Within harmonic transition-state theory on r2SCAN+rVV10//rev-vdW-DF2, the decomposition of surface-bound MoCl4 to surface-bound MoCl3 and Cl on Mo(110) with 10.7 coadsorbed O atoms per nm² (periodic surface cell of 1.12 square nanometres) (remark: the same calculation in rev-vdW-DF2 missed its lab check on clean surfaces' barriers; it may split as it lands; a ligand has nearly left the adsorbed molecule; the layer has a lower arrangement that the search missed; may be too fast, as any rise to the separated fragments isn't counted) is found to have a log10(kf/s⁻¹) at 200 °C of 12.1, a log10(kf/s⁻¹) at 300 °C of 12.1 and a log10(kf/s⁻¹) at 400 °C of 12.2.